crystal	space group	method	result
triclinic C24H16Br4Cu2FeN8	No. 2	r2SCAN+rVV10	mean net atomic charge of Cu from Bader analysis 0.66 e; mean net atomic charge of Fe from Bader analysis 1.41 e; mean net atomic charge of C from Bader analysis 0.29 e; mean net atomic charge of N from Bader analysis -1.37 e; mean net atomic charge of H from Bader analysis 0.10 e; mean net atomic charge of Br from Bader analysis -0.06 e
rhombohedral Sr7TeI12	No. 148	r2SCAN+rVV10	mean net atomic charge of Sr from Bader analysis 1.54 e; mean net atomic charge of Te from Bader analysis -1.47 e; mean net atomic charge of I from Bader analysis -0.77 e
orthorhombic CeAm2Po3	No. 71	r2SCAN+rVV10	mean net atomic charge of Ce from Bader analysis 1.48 e; mean net atomic charge of Am from Bader analysis 1.21 e; mean net atomic charge of Po from Bader analysis -1.30 e
orthorhombic ZnPt3O6	No. 65	r2SCAN meta-GGA	mean net atomic charge of Zn from Bader analysis 1.37 e; mean net atomic charge of Pt from Bader analysis 1.40 e; mean net atomic charge of O from Bader analysis -0.93 e
monoclinic Ni6AuZn2	No. 12	r2SCAN meta-GGA	mean net atomic charge of Ni from Bader analysis -0.02 e; mean net atomic charge of Au from Bader analysis -0.64 e; mean net atomic charge of Zn from Bader analysis 0.38 e
orthorhombic Ba28In11	No. 44	r2SCAN meta-GGA	mean net atomic charge of Ba from Bader analysis 0.91 e; mean net atomic charge of In from Bader analysis -2.33 e
orthorhombic HgCl2	No. 62	r2SCAN+rVV10	mean net atomic charge of Hg from Bader analysis 0.89 e; mean net atomic charge of Cl from Bader analysis -0.45 e
orthorhombic ZnNi2TeO6	No. 58	r2SCAN+U	mean net atomic charge of Zn from Bader analysis 1.39 e; mean net atomic charge of Ni from Bader analysis 1.36 e; mean net atomic charge of Te from Bader analysis 3.42 e; mean net atomic charge of O from Bader analysis -1.25 e